First-principles data

S vacancy plus F close to the interface between amorphous HfO2 and a MoS2 monolayer, 1.5 Å from interface 1 in monolayer MoS2; TASK (remark: one site in one model; the same calculation in HSE06 missed its lab check); E(+1/0) − Ev, 1L-MoS2: 1.36 eV